{"formula": "ordered In0.5Ga0.5As", "sg": "R3", "case": "neutral vacancy on the arsenic sublattice (site 1 of 4), 32-atom supercell", "xc": "PBEsol", "remark": "doubtful", "net spin moment of the cell [μB]": 0.297, "largest spin moment on one atom [μB]": 0.016}
{"formula": "perovskite YRuO3", "case": "(100) slab, film 5.8 angstroms in thickness", "xc": "PBEsol+DMFT", "largest lasting moment of a d shell in the paramagnet [μB]": 0.823, "largest instantaneous moment of a d shell [μB]": 1.559}
{"formula": "AgAlS2", "sg": "Pna21", "case": "(010) slab, film 15.7 angstroms in thickness", "xc": "mBEEF", "ionization potential [eV]": 6.47}
{"formula": "Pb6SnTe7", "sg": "R-3", "case": "bismuth-on-tellurium substitution (next to 5 Pb and 1 Sn), 1 out of 14", "xc": "r2SCAN", "remark": "doubtful: the cells may differ in a second way, such as a distortion that only some of them made, so their differences needn't come from the stated change", "substitution energy [eV]": 1.38}
{"formula": "Ta7Mo", "sg": "P2/m", "case": "titanium-on-tantalum substitution (site 2 of 4), 1 out of 28", "xc": "r2SCAN+SOC", "substitution energy [eV]": 0.11}
{"formula": "Cu2RhSe4", "sg": "P2/m", "xc": "PBEsol", "density of states within about 0.2 eV of the Fermi level [states/eV per atom]": 0.397, "shear modulus (Hill average) [GPa]": 29.08, "Young's modulus (Hill average) [GPa]": 79.47, "Poisson's ratio (Hill average)": 0.366, "longitudinal speed of sound in a polycrystal [km/s]": 4.429, "transverse speed of sound in a polycrystal [km/s]": 2.035}
{"formula": "NbTi2Sn2S10", "sg": "C2/m", "case": "2D slab, 2-layer", "xc": "LDA", "remark": "doubtful: the cells may differ in a second way, such as a distortion that only some of them made, so their differences needn't come from the stated change", "work function [eV]": 6.16}
{"formula": "MoCu5", "sg": "R-3c", "xc": "HSE06", "density of states within about 0.4 eV of the Fermi level [states/eV per atom]": 0.519}
{"formula": "Mg3V2O8", "sg": "Cmce", "xc": "HSE06", "remark": "doubtful: it includes the strain energy of another functional's geometry", "energy of formation [eV per atom]": -2.73}
{"formula": "TaZn7", "sg": "Fm-3m", "case": "neutral vacancy on the zinc sublattice (next to 2 Ta and 10 Zn), 32-atom supercell", "xc": "r2SCAN", "density of states within about 0.4 eV of the Fermi level [states/eV per atom]": 0.344}
{"formula": "PtRh2S4", "sg": "I41/amd", "xc": "r2SCAN", "density of states within about 0.4 eV of the Fermi level [states/eV per atom]": 0.494}
{"formula": "IrPt7Ni2", "sg": "Cm", "xc": "PBEsol", "remark": "doubtful: the average over energy may be far from the value at the Fermi level itself, and can even change the other way", "density of states within about 0.4 eV of the Fermi level [states/eV per atom]": 1.481}